We ran DFT (r2SCAN) on Ga4SnSb2Se (I-42m) and found that its phononic thermal conductivity κph parallel to the crystallographic a axis at room temperature from the BTE at the r2SCAN level is 10.34 W m-1 K-1, its phonon thermal conductivity along b at room temperature from r²SCAN Boltzmann transport calculations is 10.34 W m-1 K-1, its c-axis κ_lat at room temperature from first-principles Boltzmann transport (r²SCAN) is 8.70 W m-1 K-1, its r2SCAN BTE mean free path Λ50 at 50% thermal conductivity accumulation at room temperature is 129.6 nm, its average lattice thermal conductivity κL at room temperature without isotope scattering (Boltzmann transport equation, r2SCAN) is 9.97 W m-1 K-1 and its relative weight of four-phonon processes in the scattering of heat-conducting phonons at room temperature (r2SCAN Boltzmann transport) is 11.6 %.

We ran DFT (r2SCAN) on Ta3O7F (Cmm2) and found that its crystal density is 8.43 g/cc, its energy relative to competing phases is -1 meV atom⁻¹ and its crystal binding energy relative to isolated atoms is 7.22 eV atom⁻¹.

We ran DFT (r2SCAN) on Ag2HgSnSe2S2 (C2) and found that its cell volume per atom is 26.3 Å³ per atom.

We ran Boltzmann equation in r²SCAN on SrScIO6 (P312) (temperature: 300) and found that its avg. lattice thermal conductivity (LTC) at room temperature with the r2SCAN meta-GGA is 5.75 W m-1 K-1, its minimum principal component of κph(300 K) from the BTE at the r²SCAN level is 4.13 W m-1 K-1, its highest-to-lowest directional ratio of lattice thermal conductivity κl at room temperature obtained by solving the BTE with r2SCAN force constants is 1.59, its average phonon linewidth-to-frequency ratio at room temperature from the Boltzmann transport equation with r2SCAN is 1.30 % and its fractional contribution of intermode tunnelling to κph at room temperature from the phonon Boltzmann equation in r2SCAN is 2.36 %.

When KLaTe2 (R-3m) is calculated with hybrid DFT (HSE06), the κL along the highest-κL direction (BTE, HSE06, 300 K) is 2.86 W m-1 K-1.

We ran B3LYP on BaMgO2 (P3121) and found that its ε∞ is 3.18, its lowest zone-centre optical mode frequency is 84 cm-1 and its highest optical phonon frequency for q → 0 including the nonanalytic term is 651 cm-1.

We ran DFT (r2SCAN) on Co2VAl (Fm-3m) and found that its crystal density is 6.95 g/cc, its energy relative to competing phases is -81 meV atom⁻¹, its crystal binding energy relative to isolated atoms is 4.87 eV atom⁻¹ and its density of states at the Fermi energy is 0.28 per eV per atom.

We ran r²SCAN+U on Cu2Fe2Ge4O13 (P21/m) and found that its Λ50 (r2SCAN+U phonon BTE, 300 K) is 25.1 nm and its r2SCAN+U BTE 4ph share of heat-carrying phonon scattering at room temperature is 18.5 %.

When SiS2 (P42/nmc) is calculated with DD-r²SCANH, the computed E_gap is 3.23 eV.

When a MgPd3Sn(100) slab (C2/c) is calculated with DFT (r2SCAN), the work function Φ is 4.47 eV.

When a Sc3Ru2Au(10-12) slab (P-3m1) is calculated with DFT (r2SCAN), the work function Φ is 4.09 eV.

We ran DFT (PBEsol) on W3TeO12 (P1) (temperature: 300) and found that its κ_lat,c (300 K, BTE, PBEsol) is 8.53 W m-1 K-1.

When Zr8C4N3 (C2/m) is calculated with DFT (r2SCAN), the cell volume per atom is 13.5 Å³ per atom.

When NiSbO4 (Cmmm) is calculated with DFT (r2SCAN), the energy width ΔE of the transparent range above the lowest plasmon resonance is 0.20 eV, the spectral width of the hyperbolic region is 0.70 eV, the C* value in CIELAB colour space is 3, the L* is 49, the color coordinate a* is 1 and the color coordinate b* is 3.

We ran hybrid DFT (HSE06) on Mg2CdO3 (P-3m1) and found that its computed E_gap is 3.66 eV.

We ran hybrid DFT (HSE06) on ordered HgTe0.25S0.75 (Pmn21) and found that its computed E_gap is 0.28 eV.

We ran DFT (PBEsol) on TiSn2O4 (P42/mbc) and found that its ε∞ is 7.32, its lowest zone-centre optical mode frequency is 25 cm-1, its highest optical phonon frequency for q → 0 including the nonanalytic term is 640 cm-1 and its mean polar phonon frequency is 72 cm-1.

We ran r²SCAN+rVV10 on BaAu2GeSe4 (I222) and found that its lowest zone-centre optical mode frequency is 28 cm-1, its highest optical phonon frequency for q → 0 including the nonanalytic term is 280 cm-1 and its highest principal value of the static permittivity tensor ε(0) is 15.2.

We ran hybrid DFT (HSE06) on Li2SnSe3 (Cc) and found that its computed E_gap is 2.21 eV.

When Ga3PSe3 (Pmn21) is calculated with r²SCAN+rVV10, the shear modulus is 30 GPa and the Young's modulus is 75 GPa.

When Sc2MgO (R-3m) is calculated with phonons alone in r²SCAN, at 300 K, the electron λ_mfp (300 K, r2SCAN) is 4.6 nm.

When WS2 (R3m) is calculated with G0W0@r²SCAN, the fast impact-ionisation onset E_onset (electrons, G0W0) is 4.38 eV, the computed G₀W₀ QP energy gap taken as input to the ionization rates is 1.29 eV, the hole energy at the onset of rapid impact ionization from G₀W₀ is 5.2 eV and the G0W0 quasiparticle lifetime of electrons 15 eV above the conduction band minimum is 0.51 fs. Experiment gives WS2 (R3m) an optical gap of 2.07 eV (3R).

We ran DD-RSH-CAM with spin-orbit coupling on MgAl2Te4 (I-4) and found that its computed E_gap is 3.08 eV.

When HfZr5N5 (C2/m) is calculated with isotropic Eliashberg theory in r²SCAN, the superconducting transition temperature from isotropic Eliashberg theory is 4.6 K.

We ran DFT (r2SCAN) on Zr3Tc2Ga (P-3m1) and found that its crystal density is 8.29 g/cc, its energy relative to competing phases is 23 meV atom⁻¹ and its density of states at the Fermi energy is 0.41 per eV per atom.

When wurtzite MgS is calculated with DFT (r2SCAN), the bulk modulus B is 60 GPa. In experiments on MgS (Fm-3m), the bulk modulus is 78.9 GPa.

We ran DFT (r2SCAN) on Ag2BeSnS4 (I-4) and found that its cell volume per atom is 21.2 Å³ per atom.

We ran r²SCAN0 on ν-DyBO3 (remark: 4f moments left out) and found that its total magnetic moment per atom is 0.00 μ_B/atom.

When Lu2MgTe4 (Fd-3m) is calculated with DFT (r2SCAN), the formation enthalpy is -1.42 eV atom⁻¹.

When Ba3NbAs3O (Pnma) is calculated with r²SCAN+rVV10, the κL along the highest-κ direction at room temperature (r2SCAN, BTE) is 2.80 W m-1 K-1.

We ran r²SCAN+rVV10 on LaGeSe3 (P21/c) and found that its formation enthalpy is -1.34 eV atom⁻¹.

We ran DFT (r2SCAN) on Ti3WN6 (Cmc21) and found that its computed lowest direct bandgap is 1.43 eV.